Computed values

[LDA] orthorhombic Sr2Au (Pnnm, No. 58), +2.4% biaxial strain in the (010) plane, other dimensions held: density of states within about 0.2 eV of the Fermi level = 0.588 states/eV per atom
[r2SCAN] monoclinic SrGeSb2O8 (C2/m, No. 12) (remark: without LO-TO splitting): highest zone-center phonon frequency = 831 cm-1
[r2SCAN] cubic Cu3Ti (Fm-3m, No. 225): volume = 12.6 Å³/atom
[r2SCAN] tetragonal barium titanium oxide, -0.8% biaxial strain in the (110) plane: lattice constant a = 3.964 Å, lattice constant c = 4.080 Å, density = 6.040 g/cm³, mean distance to the nearest neighbour = 2.085 Å, shortest distance from Ti to its first shell of neighbours = 1.831 Å; vs experimental value: unstrained BaTiO3 (P4mm): a = 4.01 Å; unstrained BaTiO3 (perovskite, P4mm): density 6.02 g/cm³